{"formula": "a free-standing (010) film of 6 cation layers cut from monoclinic (P21/c) ZrO2", "case": "with 2 H2O taken up on each face per 27 Å² cell", "xc": "PBEsol on r2SCAN+rVV10 geometries", "remark": "the same calculation in r2SCAN+rVV10 missed its lab check", "surface energy (mean of both faces, relative to the crystal and free H2O at 0 K) [J/m²]": -0.20, "energy change from the bare film (per H2O taken up, negative if favorable) [eV]": -1.278}
{"formula": "unsupported 8-cation-layer (001) slab cleaved from ferroelectric o-HfO2 (Pca21)", "case": "spontaneous polarization along c, positive termination gains 1 F⁻ and negative termination has 1 O swapped for F, both per 26 Å²", "xc": "r2SCAN on r2SCAN+rVV10 geometries", "remark": "not checked against measurements", "surface energy (mean of both faces, relative to the crystal and free HF and H2O at 0 K) [J/m²]": 1.16, "energy relative to the bulk monoclinic (P21/c) phase and free HF and H2O at 0 K [meV per cation]": 298.2, "energy of the crystal that it was cut from relative to the bulk monoclinic (P21/c) phase [meV per cation]": 61.7, "vacuum level at the polarization's positive face minus that at its negative face [eV]": -0.78}
{"formula": "unsupported 8-cation-layer (101) slab cleaved from ferroelectric o-Hf0.5Zr0.5O2 (Pca21)", "case": "polarization along the c axis, alternating Hf/Zr layers, per 37 Å² surface cell: 1 adsorbed H2O per side, 1 H⁺ moved from the positive to the negative side", "xc": "r2SCAN on r2SCAN+rVV10 geometries", "remark": "not checked against measurements", "surface energy (mean of both faces, relative to the crystal and free H2O at 0 K) [J/m²]": 0.88, "energy relative to the bulk monoclinic (P21/c) phase and free H2O at 0 K [meV per cation]": 306.7, "energy of the crystal that it was cut from relative to the bulk monoclinic (P21/c) phase [meV per cation]": 54.6, "energy change from the bare film (per cell, taking up H2O, negative if favorable) [eV]": -4.930}